Simulation summary

Within HSE06 hybrid DFT, Zn_i migration in diamond-cubic germanium (q = +2) is found to have a ΔE_m for three-dimensional migration of 0.25 eV.
Ga_i migration in rhombohedral yttrium oxyfluoride (q = +1) was studied in r2SCAN meta-GGA, where its migration barrier within the (0 0 1) plane equals 1.52 eV and its 3D migration energy E_m (upper bound) equals 2.28 eV.